Cs2Hg2UCl6 (C2/m) by r2SCAN+rVV10 -> magnetisation 0.062 T